[r²SCAN on HSE06 geometries] rutile SnO2 (P42/mnm), In on Sn's site next to interstitial H, charge +1, spin 1/2, about C1 symmetry: spin population summed over all H atoms = 0.00 electrons, spin population summed over all In atoms = -0.01 electrons, spin population summed over all O atoms = 1.03 electrons, spin population summed over all Sn atoms = -0.03 electrons
[PBEsol on r²SCAN geometries] hexagonal TaN (P-62m), vacancy-mediated migration of In, substituting for Ta, as a complex with a vacant Ta site (remark: not checked against measurements; activation energies built on it missed their lab check): activation energy for migration within the (001) plane = 4.58 eV, upper bound on the migration barrier for three-dimensional diffusion = 6.10 eV, highest transition-state energy among the impurity hops, referenced to the ground-state impurity–vacancy complex = 0.80 eV
[r²SCAN] amorphous In-Ga-Zn-O (In:Ga:Zn = 3:2:1), O atom (bonded to 1 In and 2 Ga; 3.08 Å from the defect) at an O vacancy (charge +2; the missing O was bonded to 4 In; nearest metals In at 2.3 Å, In at 2.5 Å, In at 2.6 Å, In at 2.9 Å and In at 3.2 Å) (remark: such values missed their lab check; a learned potential made the glass): C_Q (e²qQ/h) of ¹⁷O = 5.47 MHz, EFG asymmetry parameter η = 0.42
[RPBE//rev-vdW-DF2] the reaction SiH3CH3* → CH3* + SiH3* on Si-terminated TaSi2(10-12) precovered with 6.5 I per nm², 1.53 nm² cell (remark: the surface itself rearranges; the layer rearranges into a higher form than its reference, and a lower one may exist; an adsorbed state may be short-lived; the barrier may be far too high, as the path may not begin at the reactant's lowest pose; the search may have missed a lower arrangement of the layer; only an estimate, as no saddle converged): reverse Ea relative to isolated adsorbed products = 0.47 eV
[r²SCAN molecular dynamics] unsupported monolayer h-BN, one impact of a neutral 25 eV Ne atom, normal incidence, aim point 0.1 Å from the highest-lying B, line–atom distances 0.10 Å (B, at top) and 1.38 Å (N, at top), 0 K, depth = distance below the highest host atom, negative when above (remark: one trajectory, not a mean): kinetic energy (KE) of the bombarding particle after 49.7 fs = 1.76 eV
[CCSD(T)//ωB97X-D3(BJ)] gas-phase metathesis of B(CH3)3 with SiH3N(CH3)2 yielding B(CH3)2(N(CH3)2) and SiH3CH3 (remark: not checked against measurements): enthalpy of reaction at 298 K = -83.4 kJ mol⁻¹
[r²SCAN+rVV10] amorphous AlOF model, ligand transfer F* + SnCl4 → Cl* + SnFCl3, which hands Cl to a top Al atom (originally bonded to 4 F and 2 O), simulation cell with a 1.39 nm² cross-section parallel to the surface (remark: one site of one small amorphous model; the starting site has a lower form): q_Bader(F, reacting atom) at the TS = -0.81 e, q_Bader(Sn, reacting atom) at the TS = 2.20 e, q_Bader(Cl, reacting atom) at the TS = -0.83 e
[rev-vdW-DF2 with spin-orbit coupling] an antiparallel bilayer of H-WTe2 on HfS2 in AbC AcA stacking, sites lettered from the bottom, anions in capitals, strained to a common lattice (remark: not checked against measurements; rough, as the gap is nearly or fully closed; a negative gap means that bands overlap): calculated band gap = -0.23 eV